DFT results

Crystal  Case  Functional  Result
first transition state in the aqueous cleavage of the Si-N bond of Si(NH2)3-NHSi(OH)3 (a cluster model of silicon nitride) by F⁻  3 further explicit waters, etchant at 1 mol/L, associative path; at this point: Si-F forms  B3LYP-D4/C-PCM  d(Si–N) for the bond to the leaving group 1.746 Å; abs(ν_imag) 130 cm⁻¹; Si-F distance (forming bond) 2.266 Å; bond angle between the attacking and departing groups 81 degrees
the second transition state in the aqueous cleavage of the Si-N bond of Si(OH)3-NH2 (a cluster model of silicon nitride) by water  no further explicit waters, etchant at 1 mol/L, associative path; at this point: Si-N breaks  B3LYP-D4/C-PCM  d(Si–N) for the bond to the leaving group 2.643 Å; abs(ν_imag) 148 cm⁻¹
gas-phase MoOF4·Si(NH2)4 reactant adduct prior to conversion into Mo(OSi(NH2)3)(NH2)F4  singlet; second reactant: a molecular model of an amino group; surface modeled: silicon nitride  ωB97X-D3(BJ)  Si-N internuclear distance for the bond broken in going from reactants to products 1.81 Å; MBO(Si–N) for the bond broken during the reaction 0.87; d(Mo–N) for the bond formed by the reaction 2.22 Å; Mo-N MBO (bond formed on reaction) 0.59; d(Si–O) for the bond formed by the reaction 3.81 Å; Si-O MBO (bond formed on reaction) 0.00
third saddle point on the path by which water, aided by H2SO4, cleaves the Si–N bond of the silicon nitride model compound Si(NH2)2(OH)-NHSiH3 in aqueous solution  3 further explicit waters, etchant at 1 mol/L, its parts already together, associative path; at this point: H transfer  B3LYP-D4/C-PCM  d(Si–N) for the bond to the leaving group 1.807 Å; abs(ν_imag) 985 cm⁻¹
second transition state in the aqueous cleavage of the Si-N bond of Si(NH2)2F-NHSiH3 (a cluster model of silicon nitride) by HO2⁻ (keeping its O-O bond)  3 further explicit waters, etchant at 1 mol/L, associative path; at this point: H transfer  B3LYP-D4/C-PCM  d(Si–N) for the bond to the leaving group 1.944 Å; abs(ν_imag) 913 cm⁻¹
third intermediate in the aqueous cleavage of the Si-N bond of Si(NH2)(OH)2-NHSiH3 (a cluster model of silicon nitride) by water (helped by H3PO4)  3 further explicit waters, etchant at 1 mol/L, associative path; at this point: adduct  B3LYP-D4/C-PCM  d(Si–N) for the bond to the leaving group 1.984 Å
second intermediate in the H3PO4-assisted hydrolysis of the Si–N bond of Si(NH2)2(OH)-N(SiH3)2 (silicon nitride cluster model) in aqueous solution  3 further explicit waters, etchant at 1 mol/L, associative path; at this point: adduct  B3LYP-D4/C-PCM  d(Si–N) for the bond to the leaving group 1.740 Å
fourth intermediate in the aqueous cleavage of the Si-N bond of Si(NH2)2(OH)-NHSiH3 (a cluster model of silicon nitride) by two HF  3 further explicit waters, etchant at 1 mol/L, its parts already together, associative path; at this point: adduct  B3LYP-D4/C-PCM  d(Si–N) for the bond to the leaving group 1.972 Å
first intermediate in the aqueous cleavage of the Si-N bond of SiF3-N(SiH3)2 (a cluster model of silicon nitride) by F⁻ with NH4⁺  3 further explicit waters, etchant at 1 mol/L, its parts already together, associative path; at this point: adduct  B3LYP-D4/C-PCM  d(Si–N) for the bond to the leaving group 1.731 Å
first TS along the Si-N cleavage path for attack of HF on the silicon nitride model cluster Si(OH)3-NHSiF3 (solvent: water)  3 further explicit waters, etchant at 1 mol/L, associative path; at this point: Si-F forms and 2 H transfers  B3LYP-D4/C-PCM  d(Si–N) for the bond to the leaving group 1.762 Å; abs(ν_imag) 158 cm⁻¹; Si-F distance (forming bond) 2.145 Å; bond angle between the attacking and departing groups 175 degrees
second transition state in the aqueous cleavage of the Si-N bond of SiF3-NHSi(OH)3 (a cluster model of silicon nitride) by HF with H3O⁺  3 further explicit waters, etchant at 1 mol/L, its parts already together, associative path; at this point: H transfer  B3LYP-D4/C-PCM  d(Si–N) for the bond to the leaving group 1.794 Å; abs(ν_imag) 929 cm⁻¹
product complex of the gas-phase ligand exchange Ru(Me-amd)2(CO)2 + Si2H6 → RuH(Me-amd)(CO)2 + CH3NC(CH3)N(CH3)SiH2SiH3  singlet; Me-amd: N,N'-dimethylacetamidinate  ωB97X-D3(BJ)  d(Si–N) for the bond formed by the reaction 1.78 Å; Si-N MBO (bond formed on reaction) 1.08
fifth intermediate in the aqueous cleavage of the Si-N bond of Si(NHSiH3)2F-NHSiH3 (a cluster model of silicon nitride) by water (helped by H3PO4)  3 further explicit waters, etchant at 1 mol/L, associative path; at this point: adduct  B3LYP-D4/C-PCM  d(Si–N) for the bond to the leaving group 1.979 Å
first transition state in the aqueous cleavage of the Si-N bond of Si(NHSiH3)3-NH2 (a cluster model of silicon nitride) by HO2⁻ (keeping its O-O bond)  3 further explicit waters, etchant at 1 mol/L, associative path; at this point: Si-O forms  B3LYP-D4/C-PCM  d(Si–N) for the bond to the leaving group 1.753 Å; abs(ν_imag) 124 cm⁻¹; Si-O distance (forming bond) 2.513 Å; bond angle between the attacking and departing groups 78 degrees
intermediate in the aqueous cleavage of the Si-N bond of Si(OH)2-NH in the ring Si(OH)2NH(SiH2NH)2 (a cluster model of silicon nitride) by OH⁻  3 further explicit waters, etchant at 1 mol/L, associative path; at this point: adduct  B3LYP-D4/C-PCM  d(Si–N) for the bond to the leaving group 1.761 Å
the fourth intermediate in the aqueous cleavage of the Si-N bond of Si(NH2)2(OH)-NHSiH3 (a cluster model of silicon nitride) by HF with H3O⁺  3 further explicit waters, etchant at 1 mol/L, its parts already together, associative path; at this point: adduct  B3LYP-D4/C-PCM  d(Si–N) for the bond to the leaving group 1.956 Å; interatomic distance between Si and F in the new bond 1.704 Å; new bond–leaving group bond angle 88 degrees